Calculated properties

Q: What does r2SCAN meta-GGA give for Sr2CrSbO6 (C2/m)?
A: The energy liberated on incorporation of CO2 is 1.71 eV per molecule and the relative mass taken up as CO2 in the first step is 9.9 %.

Task: estimate the r2SCAN meta-GGA result for tetragonal Sr2NiOsO6 (I4/m).
Answer: energy liberated on incorporation of CO2 1.45 eV per molecule and relative mass taken up as CO2 in the first step 11.9 %

Task: estimate the r2SCAN meta-GGA result for cubic Ba2LuSbO6 (Fm-3m).
Answer: energy liberated on incorporation of CO2 1.41 eV per molecule and relative mass taken up as CO2 in the first step 11.0 %

Task: estimate the r2SCAN meta-GGA result for cubic Ba2MgPuO6 (Fm-3m).
Answer: energy liberated on incorporation of CO2 2.06 eV per molecule and relative mass taken up as CO2 in the first step 6.9 %